Computed values

Task: estimate the DFT (PBEsol) result for Fe1 Ni1 Zr4 (space group I422, tetragonal).
Answer: bulk modulus B_0 123 GPa

Task: estimate the MS-B86bl result for As1 Cd2 Cs4 Mg2 Sb3 (space group Fmm2, orthorhombic) (under an applied pressure of 1 GPa).
Answer: m_e* 0.19 m_e